compound  space group  theory  result
Ba2Zn3  C2/m  optB88-vdW  density of states within about 0.4 eV of the Fermi level 0.763 states/eV per atom
O₇Sc₂Ti₂  C2/m, No. 12  LDA  theoretical band gap 3.71 eV